* Re(OH)⁺ + OH⁻ channel in the electron-impact ion-pair dissociation of gas-phase Re(OH)₂: r2SCAN-D4//ωB97X-D3(BJ) (remark: not checked against measurements; includes a large, rough spin-orbit shift; a ground state's spin is unsure) thermochemical onset at 0 K 10.52 eV
* SnNi₃ (space group P6₃/mmc), r2SCAN structure: PBEsol + Boltzmann transport with a constant relaxation time (remark: the same calculation in r2SCAN missed its lab check on Hall coefficients for a constant mean free path; the mean Hall coefficient's sign depends on the scattering that is assumed; so anisotropic that a polycrystal's value can lie far from the mean) low-field Hall coefficient R0 for H ∥ a at T = 295 K -0.017 ×10⁻¹⁰ m³/C, 295 K low-field ordinary Hall coefficient (B along c, electrons negative, holes positive) -1.61 ×10⁻¹⁰ m³/C, ordinary RH at 295 K (low-field limit, directional average, negative if electron-like) -0.549 ×10⁻¹⁰ m³/C
* the second intermediate in the aqueous cleavage of the Si-C bond of SiF3-CH2SiH3 (a cluster model of SiC or SiCO) by HF2⁻, 3 further explicit waters, etchant at 1 mol/L, associative path; at this point: adduct: B3LYP-D4/C-PCM Si–C(leaving group) distance 1.924 Å
* gaseous RuI(CO)4, name: tetracarbonyliodoruthenium: ωB97X-D3(BJ) maximum C–Ru–I valence angle 160 degrees
* cleavage of the Y–O bond by H₂O₂ (O–O bond retained) in water for the Y(OH)₂(H₂O)-OY(OH)₂(H₂O) cluster model of Y₂O₃, 3 further explicit waters, etchant at 1 mol/L, a path on which the metal first binds the new group: PBE0-D3(BJ)/SMD//B3LYP-D4 (remark: this method missed its lab check; includes the metal's uptake of water; the metal may hold too few waters; forms with a further bridge, which can be much lower, were left out) G_rel of the product complex (25 °C, reference: infinitely separated reactants) -47.8 kJ mol⁻¹
* Ru(0001) (clean surface), reaction MoOF4 → MoF4* + O*, 1.01 nm² cell: RPBE//r2SCAN+rVV10 (remark: r2SCAN+rVV10 missed its lab check on barriers; a lower path may exist; a structure isn't fully relaxed; an unconfirmed saddle) ETS relative to the separated reactants 0.18 eV
* amorphous In-Zn-O with In:Zn = 1:5, Zn atom (bonded to 4 O at 1.96 to 2.12 Å), defect-free, quenched sample 1: r2SCAN with semicore states (remark: such values missed their lab check; a learned potential made the glass) ⁶⁷Zn C_Q -15.9 MHz
* a-Al₂O₃ (7.2 OH/nm²), bis(cyclopentadienyl)dihydridomolybdenum adsorbed on a full inhibitor layer of (dimethylamino)trimethylsilane (bound by SiMe3(NMe2) + H* → SiC3H9* + C2H7N; 2.7 per nm²), less one molecule per cell,, 1.11 nm² cell: ωB97M-V//r2SCAN+rVV10 (remark: not checked against measurements; one patch of a glass that a learned potential made; the slab has a lower form) energy of molecular adsorption, with negative values meaning bound -1.00 eV
* bare TiN(100), reaction Ru(PhEt)(Et-chd) → Ru(PhEt)* + Et-chd* (Ru(PhEt)(Et-chd) = (1-ethyl-1,4-cyclohexadiene)(ethylbenzene)ruthenium) at a full inhibitor layer of acetic acid (bound by AcOH → C2H3O2* + ½ H2; 5.6 per nm²), 1.78 nm² cell, gas at 10 Pa: transition-state theory on r2SCAN+rVV10 (remark: not checked against measurements; a structure isn't fully relaxed; from a constrained structure, not a true saddle; its electronic state is in doubt; with estimated vibrations) Arrhenius Ea of the reaction from the adsorbed state at 250 °C 4.89 eV, log10 of the forward prefactor in s⁻¹ at 250 °C, with the adsorbed state as the initial state 13.9, log10 of the forward rate constant from the adsorbed state (s⁻¹) at 250 °C -33.2
* silicon (100)-(2×1) with a single hydrogen on each dimer atom, etch step (*Ge)(*Si)(*SiH)SiH + F2(g) → (*Ge)(*SiH)SiHF + *SiF (F2 breaking the Si-Si back bond; Ge in place of one of the site's Si neighbours), 1.18 nm² cell: r2SCAN+rVV10 length of the new Si-F bond in the product (shorter of two) 1.60 Å, length of the new Si-F bond in the product (longer of two) 1.63 Å
* gaseous RuFCl2, name: dichlorofluororuthenium: ωB97M-V//ωB97X-D3(BJ) (remark: not checked against measurements; a ground state's spin is unsure) adiabatic IE 10.02 eV
* monoclinic gallium oxide, titanium interstitial defect: r2SCAN with HSE06 band edges (remark: a lower state may be missing; less sure for a partly filled d or f shell; an unsure finite-size correction; the host's gap may be too narrow) transition level ε(+4/+3) measured from the VBM 3.07 eV, transition level ε(+4/+3) measured down from the CBM 1.13 eV, transition level ε(+3/+2) measured from the VBM 3.33 eV, transition level ε(+3/+2) measured down from the CBM 0.86 eV